First-principles data

According to rev-vdW-DF2, *Mo(NH3)F3 → *Mo(NH2)(HF)F2 on β-Mo2N(001) (Mo/N termination) (remark: this method missed its lab check) has an ETS − EIS, with the adsorbed reactant as initial state of 1.08 eV.

According to CCSD(T)//ωB97X-D3(BJ), the gas-phase silylation Cu(Me-amd) + SiH4 → Cu(SiH3) + HMe-amd (HMe-amd: N,N'-dimethylacetamidine, Me-amd: N,N'-dimethylacetamidinate) (remark: not checked against measurements; the saddle lies below the separated products; its basis overbinds saddles with such heavy atoms, so the barrier is probably too low) has a singlet TS enthalpy relative to isolated reactants (T = 298 K) of -19.9 kJ mol⁻¹.

According to PBEsol, adsorbed Sn cluster of size n = 3 on Cu(111) (lowest form found, unreacted with the surface) (remark: the same calculation in r2SCAN+rVV10 missed its lab check) has an energy released per atom when isolated adatoms aggregate into the cluster (positive if exothermic) of 0.30 eV and an energy cost of splitting off one atom as an isolated adatom of 0.53 eV.

At the PBE0-D3(BJ) level, the gas-phase reaction In(NiPr2)3 → In(NHiPr)(NiPr2)2 + propene (remark: not checked against measurements) shows a ΔH_298K for the reaction of 65.2 kJ mol⁻¹ and an entropy of reaction, ΔS_rxn (T = 298 K, P = 1 bar) of 199 J/(mol K).

At the r2SCAN+rVV10 level, (3-aminopropyl)triethoxysilane adsorbed on Si0.5Ge0.5(100)-(2×1), with one H on each dimer atom (coverage 0.41 per nm², intact) (remark: one random arrangement of the alloy) shows a surface deformation energy of 0.01 eV, an adsorbate distortion energy of 0.01 eV, an interaction energy of the deformed adsorbate and surface of -0.70 eV and a non-local van der Waals contribution to the adsorption energy of -0.44 eV.

According to PBEsol on HSE06 geometries, the model's only O atom bonded to two In, one Al and one Zn in the amorphous In3GaZn2O8 in a stack of all-amorphous Al2O3-on-In3GaZn2O8 stack (remark: atoms' shifts narrowly missed their lab check; one small model of the interface) has an initial-state O 1s chemical shift referenced to the mean peak position inside the amorphous In3GaZn2O8 layer of -0.12 eV.

At the harmonic transition-state theory on optB88-vdW//rev-vdW-DF2 level, the surface reaction CC(O)O_ads → CO2_ads + C_ads over Mo(321) (remark: the same calculation in rev-vdW-DF2 missed its lab check on barriers; the saddle has no imaginary mode on a rigid slab; the barrier may be too low, as DFT didn't follow the whole path) shows a log10 of the forward rate constant in s⁻¹ at 200 °C of 3.3, a log10 of the forward rate constant in s⁻¹ at 300 °C of 5.0, a log10 of the forward rate constant in s⁻¹ at 400 °C of 6.2 and a log10 of the reverse rate coefficient in s⁻¹ per surface site at 300 °C, for unit coverages of the reacting species of 4.7.

At the ωB97M-V//ωB97X-D3(BJ) level, an intermediate complex in the ligand exchange MoO2Br2 + BH3 → MoH(O)2Br + BH2Br in the gas phase (singlet, whose only reacting bonds are the old Mo-Br and the new Mo-H, off the path) (remark: not checked against measurements) shows a ΔH(298 K) relative to separated reactants of -79.9 kJ mol⁻¹.